Computed values

Calculations on Ru2B3 (P63/mmc) (r2SCAN-relaxed structure) with HSE06 + Boltzmann transport with a constant relaxation time (remark: the same calculation in r2SCAN missed its lab check on Hall coefficients for a constant mean free path; a component's sign depends on the scattering that is assumed) yield an ordinary weak-field Hall coefficient at 295 K (negative if electron-like) (field along a) of 3.40 ×10⁻¹⁰ m³/C, an ordinary weak-field Hall coefficient at 295 K (negative if electron-like) (field along c) of 0.702 ×10⁻¹⁰ m³/C and an ordinary weak-field Hall coefficient at 295 K (negative if electron-like) (averaged over directions) of 2.50 ×10⁻¹⁰ m³/C.

Calculations on the reaction HCOOH* + I* → HCOO* + HI* on Cu(111) with optB88-vdW//rev-vdW-DF2 (remark: not checked against measurements) yield a reaction energy (each species adsorbed separately) of 1.16 eV.

Calculations on HfO2 (P21/c) (baddeleyite type, a < b < c, β = 100°, shear plane (011), shear direction [-100], all other σij = 0) with r2SCAN yield a volume change (at 17.5% shear strain) of 1.6 %.

With r²SCAN+rVV10, we obtain for wurtzite-structure GaN containing 8.33 at.% beryllium and 8.33 at.% titanium relative to total cations (fully relaxed Ga40Be4Ti4N48 supercell, one special quasi-random structure) (remark: not checked against measurements) an electromechanical coupling kt² of 1.5 %.

Calculations on *AlH(CH3)2I + *TiI3 → *Al(CH3)2I + *TiHI3 on Al-terminated Al3Ti(110) with harmonic transition-state theory on RPBE//rev-vdW-DF2 (remark: an adsorbate has partly split; the saddle is only one stage's, and another may be higher; the barrier may be far too high, as the path may not begin at the reactant's lowest pose; DFT didn't follow the whole path) yield a log10 of the backward rate constant in s⁻¹ (300 °C, per site at unit coverages) of 7.1.

With ωB97M-V//r²SCAN+rVV10, we obtain for MoO2Br2 adsorbed on amorphous Ta2O5 with 4.7 OH per nm² (1.27 nm² cell) (remark: not checked against measurements; includes a surface proton's move; one patch of a glass that a learned potential made; the slab has a lower form) a molecular adsorption energy (negative if bound) of -1.42 eV.

Calculations on the Si primary knock-on atom (PKA) in Si (Fd-3m) (T = 0 K, 144 atoms, CN = 4 (Si), initial velocity along [-0.49 -1 -0.87], 56° off the PKA→bonded neighbor vector, impact parameter b = 1.4 Å to Si 3.6 Å ahead) with r²SCAN molecular dynamics yield a greatest kinetic energy of any other atom (after a recoil of 18.8 eV) of 3.4 eV and a greatest kinetic energy of any other atom (after a recoil of 20.6 eV) of 4.5 eV.

Calculations on an In atom (neighbours O at 2.12, 2.12, 2.13, 2.21 and 2.21 Å; nearest metal In at 3.15 Å; 2.12 Å from the defect) at an O vacancy (charge +1; the missing O was bonded to 2 In and 1 Ga; nearest metals In at 1.8 Å, In at 2.1 Å, Ga at 2.6 Å, Ga at 3.2 Å and Ga at 3.4 Å) in amorphous In-Ga oxide (In:Ga = 2:1) with LAK on r²SCAN geometries (remark: a learned potential made the glass; this form is never the stable one in HSE06) yield a net s spin on the atom (in its PAW sphere) of 0.013 electrons, a net p spin on the atom (in its PAW sphere) of 0.023 electrons and a net d spin on the atom (in its PAW sphere) of 0.012 electrons.

Calculations on one carbon atom captured by a single vacancy in Pd (Fm-3m) (vacancies in thermal equilibrium, CH4 and H2 partial pressures of 1 bar each, neglecting compound formation) with RPBE on rescaled r²SCAN geometries (remark: not checked against measurements; run without spin, though r2SCAN would give the crystal moments; a site further from the vacancy may bind it more) yield a log10 of the solubility in C atoms per host atom (100 °C) of -27.0, a log10 of the solubility in C atoms per host atom (400 °C) of -12.3 and a log10 of the solubility in C atoms per host atom (800 °C) of -5.2.

With RPBE//r²SCAN+rVV10, we obtain for the reaction aniline → NHPh* + H* (by N-H scission, on the surface's metal atoms) on bare tetragonal W2N(001), of the β-Mo2N type (1.46 nm² cell) (remark: r2SCAN+rVV10 missed its lab check on barriers; its electronic state is in doubt; the slab has a lower form) an activation barrier (from the adsorbed state) of 1.20 eV and a transition-state energy (relative to the separated reactants) of -0.08 eV.

With ωB97X-D3(BJ), we obtain for gaseous Sc(SH)2⁻ (singlet, anion of: bis(sulfanyl)scandium) a Hirshfeld charge on the Sc atom of -0.15 e and a Hirshfeld charge on each sulfanyl ligand of -0.42 e.

Calculations on wurtzite-structure AlN with 16.7% of its cation sites occupied by B (σ = 0, monodomain, single SQS configuration, Al40B8N48) with HSE06 (remark: the same calculation in r2SCAN+rVV10 missed its lab check) yield a piezoelectric constant d33 of 4.2 pm/V, a piezoelectric constant d31 of -1.7 pm/V, a piezoelectric constant d15 of -1.3 pm/V and a piezoelectric constant d33,f of a clamped film (along c) of 3.17 pm/V.

With LAK on r²SCAN geometries, we obtain for an O atom (bonded to 1 In and 2 Ga at 1.87 to 2.10 Å) in amorphous InGaZnO4 cooled from the melt at 3 K/ps (pristine, quenched model 1) (remark: such values missed their lab check; a learned potential made the glass) a quadrupole coupling C_Q of ¹⁷O of 5.64 MHz.

With harmonic transition-state theory on RPBE//rev-vdW-DF2, we obtain for CH3CH(CH3)OH* → CH3CH(CH2)OH* + H* on Rh(111) precovered with 3.0 PF3/nm² (simulation cell of 1.01 nm² in the surface plane) (remark: any barrier to entering the layer is left out; may be too fast, as any rise to the separated fragments isn't counted) a log10 of the reaction probability per collision from the gas (300 °C, if the layer doesn't block it) of -15.1.

Calculations on monoclinic (P21/c) ZrO2 with La on 6.25% of the cation sites and F on 3.12% of the anion sites (stress-free, one quasi-random Zr30La2O62F2 cell) with LDA (remark: not checked against measurements) yield a mean optical permittivity of 5.20.

With RPBE//rev-vdW-DF2, we obtain for H2O* → OH* + H* on Al/Sc-terminated Al3Sc(111) (remark: not checked against measurements) a reaction energy (each species adsorbed separately) of -0.90 eV.

Calculations on the reaction Si(CH3)3* → Si(CH3)2* + CH3* on W(110) with r²SCAN+rVV10//rev-vdW-DF2 (remark: not checked against measurements) yield a reaction energy (each species adsorbed separately) of -0.62 eV.

Calculations on the reaction BH2OC(CH3)(CHC(CH3)(O))* → BHOC(CH3)(CHC(CH3)(O))* + H* on Ru(0001) with r²SCAN+rVV10//rev-vdW-DF2 (remark: not checked against measurements) yield a reaction energy (each species adsorbed separately) of -0.19 eV.

Calculations on Hf3Ge2 (P4/mbm) (r2SCAN-relaxed structure) with LAK + Boltzmann transport with a constant relaxation time (remark: the same calculation in r2SCAN missed its lab check on Hall coefficients for a constant mean free path; a component's sign depends on the scattering that is assumed) yield an ordinary weak-field Hall coefficient at 295 K (negative if electron-like) (field along a) of -0.246 ×10⁻¹⁰ m³/C, an ordinary weak-field Hall coefficient at 295 K (negative if electron-like) (field along c) of 4.74 ×10⁻¹⁰ m³/C and an ordinary weak-field Hall coefficient at 295 K (negative if electron-like) (averaged over directions) of 1.42 ×10⁻¹⁰ m³/C.

With PBEsol, we obtain for B at the coincidence-site interface formed by Ru(0001) and WC-structure TaN(0001) with N termination (one solute per 1.01 nm² of interface, lattice-matched at 16:13 surface cells with a 13.9° twist, mismatch strain of 2.2% and 2.2% taken up by TaN) (remark: not checked against measurements; an idealized interface, with no sites tried inside the TaN) a segregation energy from an interstitial site in bulk Ru (negative if bound) (most stable site) of -0.64 eV.

Calculations on MoF6 adsorbed on wurtzite CoO(0001) with 5.7 bridging OH per nm² (a model of cobalt's native oxide) (1.40 nm² cell) with transition-state theory on r²SCAN+rVV10 (remark: not checked against measurements; includes a rearrangement of the surface) yield a Arrhenius activation energy of molecular desorption (250 °C) of 3.02 eV, a log10 of the prefactor of molecular desorption in s⁻¹ (250 °C) of 17.2, a log10 of the rate constant of molecular desorption in s⁻¹ (150 °C) of -18.8, a log10 of the rate constant of molecular desorption in s⁻¹ (250 °C) of -11.9, a log10 of the rate constant of molecular desorption in s⁻¹ (350 °C) of -7.2 and a log10 of the rate constant of molecular desorption in s⁻¹ (450 °C) of -3.9.

With binary-encounter-Bethe (BEB) theory on Hartree-Fock orbitals with an ωB97M-V threshold, we obtain for gaseous WF6(NHMe2) (name: (dimethylamine)hexafluorotungsten) (remark: not checked against measurements; Hartree-Fock's electronic state may differ from DFT's) a total electron-impact ionization cross section at 100 eV of 15.6 Å², a total electron-impact ionization cross section at 200 eV of 14.1 Å², a total electron-impact ionization cross section at 500 eV of 9.22 Å² and a total electron-impact ionization cross section at 1000 eV of 5.84 Å².

With HSE06 on r²SCAN+rVV10 geometries, we obtain for Gd,Ta-codoped polar orthorhombic ZrO2 (Pca2₁) with 6.25% Gd and 6.25% Ta on the cation sites (zero stress, single Zr28Gd2Ta2O64 SQS, lowest-energy unconstrained switching path found, 32 f.u. reversed) (remark: not checked against measurements; its saddle is one of uniform reversal) a switching barrier of 27.9 meV per formula unit.

With LAK on r²SCAN geometries, we obtain for an O atom (bonded to 2 In and 1 Ga at 1.80 to 2.15 Å) in amorphous oxide of In and Ga in the atomic ratio 3:1 (pristine, quenched model 3) (remark: such values missed their lab check; a learned potential made the glass) a quadrupole coupling C_Q of ¹⁷O of 5.18 MHz.